Calculations on one impact of a neutral 15 eV He atom on bare W(100) (incident along the normal, on a line that passes 0.55 Å from W at the top and 1.49 Å from W 1.5 Å below the top, slab at 0 K, depths below the host's highest atom, negative above it) with r²SCAN molecular dynamics (remark: one trajectory, not a mean) yield a depth of the projectile (at 14.3 fs) of -1.13 Å, a depth of the projectile (at 17 fs) of -1.42 Å, a depth of the projectile (at 22 fs) of -2.06 Å, a depth of the projectile (at 27 fs) of -2.71 Å, a depth of the projectile (at 29.5 fs) of -3.05 Å and a depth of the projectile (at 34.5 fs) of -3.72 Å.